Within ωB97M-V/SMD//B3LYP-D4, the H3O⁺-assisted aqueous reaction of H3PO4 with the low-k SiOCH model cluster Si(CH3)(OH)2-OSi(OH)3 that breaks the Si–O bond (1 M pre-complexed etchant, +3 explicit H2O, associative route) (remark: this method missed its lab check; the change with temperature is unreliable) is found to have a Gibbs free energy barrier at 80 °C (largest rise from the reactants or any preceding minimum) of 90.5 kJ/mol, a common logarithm of the transition-state theory (TST) rate per bond per second with 1 molar pre-associated etchant at 80 °C of -0.5, a Gibbs free energy barrier at 160 °C (largest rise from the reactants or any preceding minimum) of 107.9 kJ/mol and a common logarithm of the transition-state theory (TST) rate per bond per second with 1 molar pre-associated etchant at 160 °C of -0.1.
Within ωB97X-D3(BJ), the gas-phase ligand exchange TaBr5 + BCl3 → TaBr4Cl + BBrCl2 is found to have a TS entropy at 298 K and 1 bar relative to separated reactants (singlet pathway, step 2 of 2) of -169.4 J/(mol K) and a ZPE(TS) − ΣZPE(separated reactants) for step 2 of 2 on the singlet path of 0.4 kJ/mol.
Within DD-PBE0 on HSE06 geometries, the As_Ga-Sn_Ga associate in GaAs (charge 0, spin 1/2, about Cs symmetry, nucleus: Ga with 4 As at 2.45 to 2.46 Å, 8.1 Å from the atom with the most spin, mean of 2 alike) is found to have a net spin within the atom's Voronoi cell of 0.005 electrons.
Within PBEsol, the band of the umbrella of CH3 bonded to O (3 modes per cell) at the reacting site after the step O-H* + Hf(OMe)4 → O-Hf(OMe)3* + MeOH on hydroxylated (101) face of α-cristobalite SiO2 with 4.9 OH nm⁻² present as single silanols (lateral cell size 1.6 nm²) (remark: not checked against measurements; the product may have lower forms) is found to have a per-cell infrared absorption intensity for light polarized normal to the surface of 0.6 km/mol.
Within r2SCAN, Ag at the (11-24)[1-100] symmetric tilt grain boundary in hcp Ru (substituting for Ru 2.6 Å from the boundary plane, one solute atom per 0.65 nm²) (remark: this method missed its lab check) is found to have a segregation energy ΔE_seg from a bulk Ru substitutional site (negative if bound) of 0.02 eV.
the gas-phase dissociative ionization e⁻ + Fe(CO)3(py) → Fe(CO)2(py)⁺ + CO + 2 e⁻ (py: pyridine) was studied in ωB97M-V//ωB97X-D3(BJ) (remark: not checked against measurements; far from the other functionals), where its thermochemical threshold at 0 K equals 6.73 eV.
The band of the antisymmetric C-H stretch of CH3 bonded to C (12 modes per cell) at the reacting site after the step N-H* + Mo(NtBu)2(NMe2)2 → N-Mo(NtBu)2(NMe2)* + HNMe2 on β-Si3N4(0001) (NH2: 6.0 nm⁻², NH: 6.0 nm⁻²) (lateral cell size 1.5 nm²) was studied in rev-vdW-DF2 (remark: not checked against measurements; the product may have lower forms), where its per-cell infrared absorption intensity for light polarized normal to the surface equals 46 km/mol.
Within rev-vdW-DF2, the surface reaction Si(CH3)2(N(C(CH3)(NCH3))(CH3))(a) → Si(CH3)(N(C(CH3)(NCH3))(CH3))(a) + CH3(a) on Co(0001) is found to have a silicon-carbon distance in the activated complex (bond being broken) of 2.33 Å, a modulus of the imaginary harmonic frequency of the transition structure on a rigid slab of 161 cm⁻¹, a transition-state net Bader charge of the adsorbate of -0.06 e and a change in forward activation energy on including zero-point energy of -0.06 eV.
Within HSE06 on r2SCAN geometries, an O atom (bonded to 2 Ga and 1 Zn; 2.90 Å from the defect) at an O vacancy (charge +2; the missing O was bonded to 2 Ga and 1 Zn; nearest metals Ga at 2.1 Å, Zn at 2.1 Å, Ga at 2.5 Å, Zn at 2.8 Å and Ga at 3.1 Å) in amorphous ternary oxide containing gallium and zinc in a mole ratio of 2 to 1 (remark: such values missed their lab check; a learned potential made the glass; includes a lasting rearrangement of the glass) is found to have a NQCC C_Q for ¹⁷O of 4.37 MHz.
Within RPBE on r2SCAN geometries, vacancy-assisted Pt migration in RhSi (Pnma, orthorhombic) (at a Si lattice site with a paired Si vacancy, cell axes ordered b < a < c) (remark: not checked against measurements; an upper bound; activation energies built on it missed their lab check) is found to have an activation energy for migration in the [010] direction of 0.63 eV, an upper-bound activation energy for migration in three dimensions of 1.82 eV and an E_saddle,max (solute hops) − E_min (solute–vacancy pair) of 0.03 eV.
Within PBEsol on HSE06 geometries, the B_Ga-Li_Ga associate in GaN (charge -1, spin 1/2, about C1 symmetry, nucleus: Ga with 4 N at 1.93 to 2.01 Å, 2.01 Å from the atom with the most spin) is found to have a ⁶⁹Ga nuclear quadrupole coupling eQV_zz/h of 16.3 MHz and a net spin within the atom's Voronoi cell of -0.004 electrons.
a V_As defect in the vicinity of the interface between Al2O3 and the Ga-terminated (001) surface of GaAs (site 1.7 Å inside GaAs from interface 1, where the upper (001) face of GaAs, terminated by cations, meets Al2O3, with 4 Ga nearest neighbours) was studied in HSE06 (remark: one site in one model; a metastable level; the defect moves or rebonds away from this site; includes a wider rearrangement of the stack; not converged with the cell's size; this method missed its lab check), where its thermodynamic charge-state transition energy (0/-1) from the valence band top of GaAs equals 0.91 eV, its depth of the (0/-1) level below the GaAs conduction band minimum equals 0.34 eV, its (0/-1) charge transition level above the a-Al2O3 VBM equals 3.67 eV and its Ec − E(0/-1), amorphous Al2O3 equals 1.77 eV.